When the aqueous oxidation of the Si-H bond of Si(OH)-H on an edge of a ten-atom cage cut from silicon and capped with H, as on a (100) face (a cluster model of silicon) by ClO⁻ (explicit solvation by 3 extra waters, 1 molar etchant, oxidation in more than one elementary step) is calculated with LC-ωPBE-D3(BJ)/SMD//B3LYP-D4 (remark: this method missed its lab check), the Gibbs free energy of the reactant complex relative to the separated reactants at 25 °C is 19.0 kJ/mol, the relative Gibbs energy of TS1 (Si-O formation, 25 °C, separated reactants taken as zero) is 35.6 kJ/mol, the Gibbs free energy of the intermediate (adduct) relative to the separated reactants at 25 °C is 33.0 kJ/mol, the ΔG(TS2) relative to separated reactants at 25 °C, H–O forms, Si–H breaks and O–Cl breaks is 91.9 kJ/mol and the ΔG(separated reactants → product complex) at 25 °C is -402.0 kJ/mol.
When the complex formed by arsenic-site carbon and gallium-site silicon in zincblende AsGa (charge 0, C3v symmetry, atom: the defect's Si, with 1 C and 3 As as neighbours) is calculated with DFT-r2SCAN, the single-atom spring constant k$_{max}$ along the stiffest direction with all other atoms clamped is 15.1 eV/Å², the on-site force constant along the intermediate principal axis (all other atoms fixed) is 10.9 eV/Å² and the minimum principal value of the onsite force-constant tensor Φ$_{ii}$ (all other atoms clamped) is 10.9 eV/Å².
We ran PBEsol on HSE06 geometries on the complex formed by hafnium-site magnesium and hafnium-site scandium in HfO$_{2}$ in #29 (charge 0, spin 1/2, about C1 symmetry, nucleus: Mg with 7 O at 1.98 to 2.43 Å, part of the defect, 2.43 Å from the atom with the most spin) (remark: a lower, rearranged state exists; the electron may be partly the host's own; the isotropic part lacks core polarization) and found that its A$_{iso}$(²⁵Mg) is 0.87 MHz and its b(²⁵Mg) = (A∥ − a)/2 is -0.18 MHz.
When a struck P lattice atom in GaP in #216 (PKA coordinated by 4 Ga, 144-atom supercell, 0 K, recoil direction [0.32 -0.48 1], 26° from the direction to a bonded neighbor, impact parameter 1.0 Å with the Ga atom 2.1 Å ahead, single trajectory, PKA energy 39.1 eV) is calculated with PBEsol on r²SCAN geometries (remark: not checked against measurements), the stored energy of the relaxed damage is 4.58 eV.